DFT results

crystal	symmetry	theory	remark	E_f [eV/atom]
CdLi3	Fm-3m, No. 225	PBEsol+D3	doubtful: it includes the strain energy of another functional's geometry	-0.19